Simulation summary

CoSi2 (Fm-3m, cubic), fluorite phase, compressive loading parallel to [100], uniaxial stress condition
functional: DFT (r2SCAN)
compressive true stress σ_true at 12% compressive strain: 34.1 GPa

Al (Fm-3m, cubic), compression ∥ [111], all other σij = 0
functional: DFT (r2SCAN)
compressive true stress σ_true at 0.8% compressive strain: 1.02 GPa
compressive true stress σ_true at 2% compressive strain: 2.62 GPa
compressive true stress σ_true at 4% compressive strain: 5.48 GPa
compressive true stress σ_true at 6% compressive strain: 8.67 GPa
compressive true stress σ_true at 8% compressive strain: 12.2 GPa
compressive true stress σ_true at 10% compressive strain: 15.3 GPa

Si3N4 (P63/m), β-Si3N4-type structure, in compression along [2-1-10], other stresses relaxed
functional: RPBE
remark: the structure may change to another form before the highest stress
compressive true stress σ_true at 14.5% compressive strain: 32.9 GPa
compressive true stress σ_true at 14.8% compressive strain: 33.2 GPa
compressive true stress σ_true at 15% compressive strain: 33.8 GPa
compressive true stress σ_true at 15.2% compressive strain: 34.2 GPa
compressive true stress σ_true at 15.5% compressive strain: 35.1 GPa
compressive true stress σ_true at 15.8% compressive strain: 35.8 GPa

Si (Fd-3m, cubic), compression ∥ [110], all other σij = 0
functional: RPBE
compressive true stress σ_true at 12% compressive strain: 20.1 GPa
compressive true stress σ_true at 14% compressive strain: 21.5 GPa
compressive true stress σ_true at 15% compressive strain: 21.1 GPa
compressive true stress σ_true at 16% compressive strain: 20.3 GPa

W (Im-3m), in compression along [100], other stresses relaxed
functional: DFT (r2SCAN)
compressive true stress σ_true at 10.9% compressive strain: 51.6 GPa
compressive true stress σ_true at 12% compressive strain: 49.8 GPa
compressive true stress σ_true at 14% compressive strain: 36.1 GPa

Ta (Im-3m, cubic), compression ∥ [111], all other σij = 0
functional: DFT-PBEsol
remark: past the first instability in r2SCAN
compressive true stress σ_true at 10% compressive strain: 25.2 GPa
compressive true stress σ_true at 12% compressive strain: 36.4 GPa
compressive true stress σ_true at 14% compressive strain: 50.7 GPa
compressive true stress σ_true at 16% compressive strain: 67.9 GPa
compressive true stress σ_true at 18% compressive strain: 89.1 GPa
compressive true stress σ_true at 20% compressive strain: 116.2 GPa

InP (F-43m, cubic), compression ∥ [100], all other σij = 0
functional: DFT (r2SCAN)
compressive true stress σ_true at 0.8% compressive strain: 0.47 GPa
compressive true stress σ_true at 2% compressive strain: 1.16 GPa
compressive true stress σ_true at 4% compressive strain: 2.17 GPa
compressive true stress σ_true at 6% compressive strain: 3.09 GPa
compressive true stress σ_true at 8% compressive strain: 3.87 GPa
compressive true stress σ_true at 10% compressive strain: 4.55 GPa

C (Fd-3m, cubic), compression ∥ [111], all other σij = 0
functional: RPBE
compressive true stress σ_true at 0.8% compressive strain: 9.35 GPa
compressive true stress σ_true at 2% compressive strain: 24.3 GPa
compressive true stress σ_true at 4% compressive strain: 51.4 GPa
compressive true stress σ_true at 6% compressive strain: 81.4 GPa
compressive true stress σ_true at 8% compressive strain: 114.2 GPa
compressive true stress σ_true at 10% compressive strain: 149.7 GPa